DFT results

ωB97X-D3(BJ) gives the gas-phase ligand exchange HfH2F2 + AlH3 → HfH3F + AlH2F a Hf–H internuclear separation for the new bond in the first-listed product of 1.85 Å, a Mayer bond order between the newly bonded Hf and H atoms in the first product of 0.96, a q_Hf (Hirshfeld, product 1) of 0.81 e, a newly formed Al–F bond distance in product 2 of 1.66 Å, a Mayer bond order between the newly bonded Al and F atoms in the second product of 1.08 and a net charge on Al in the second product from Hirshfeld population analysis of 0.61 e.